DFT results

When Ca2 Hg1 Mg1 Sb4 [I-4m2] is calculated with DFT-PBEsol (remark: doubtful: the k-mesh, or the interpolation on it, may be too coarse), the density of states within about 0.2 eV of the Fermi level is 0.158 states/eV per atom.
We ran DFT-PBEsol on As4 B1 Ga4 Sb1 [R3m] (lattice parameters set to Ga4BP4Sb values) and found that its density of states within about 0.2 eV of the Fermi level is 0.101 states/eV per atom.
When Nb2 Pd3 Pt1 [Pmm2] (biaxial ε∥ = +0.75%, (100) plane) is calculated with r²SCAN-L, the density of states within about 0.2 eV of the Fermi level is 0.624 states/eV per atom.
We ran DFT (LDA) on Cr1 Mn8 [I4/mmm] and found that its density of states within about 0.2 eV of the Fermi level is 1.890 states/eV per atom, its spin polarisation near the Fermi level is 15.41 % and its largest spin moment on one atom is 0.481 μB.
When Ag2 As1 Cu1 Te4 [I-4] is calculated with DFT-PBEsol, the density of states within about 0.2 eV of the Fermi level is 0.337 states/eV per atom.
We ran mBEEF on Hf2OCl5 [I4/mmm] (+2% biaxial strain in the (001) plane) and found that its density of states within about 0.2 eV of the Fermi level is 0.359 states/eV per atom.
When Co1 Cu5 Pt1 [Cm] is calculated with DFT-r2SCAN, the density of states within about 0.2 eV of the Fermi level is 0.414 states/eV per atom, the spin polarisation near the Fermi level is -28.59 % and the largest spin moment on one atom is 1.867 μB.
When Ge2Sn3C3 [Pm] (-0.75% uniaxial strain along [100]) is calculated with DFT-HSE06, the density of states within about 0.2 eV of the Fermi level is 0.019 states/eV per atom.
When YCo [P63/mmc] is calculated with DFT-PBEsol, the density of states within about 0.2 eV of the Fermi level is 0.590 states/eV per atom, the mean Fermi velocity is 4.525 10⁵ m/s, the spin polarisation near the Fermi level is 2.85 % and the largest spin moment on one atom is 0.723 μB.
We ran DFT-PBEsol on Al1 Ca4 Cd1 Ni4 [Pmmm] (remark: doubtful) and found that its density of states within about 0.2 eV of the Fermi level is 0.496 states/eV per atom.
When Y5FeAg4 [P4/mmm] is calculated with DFT-PBEsol, the density of states within about 0.2 eV of the Fermi level is 0.975 states/eV per atom, the spin polarisation near the Fermi level is -21.25 % and the largest spin moment on one atom is 1.700 μB.
When Al6 Cu1 Ir2 Ni1 [Amm2] (under 5 GPa) is calculated with DFT-PBEsol, the density of states within about 0.2 eV of the Fermi level is 0.328 states/eV per atom.